[r²SCAN] cubic ZnTe, Te-site Sb (SbTe), charge state -1: on-site force constant of Sb (in any direction) = 10.5 eV/Å²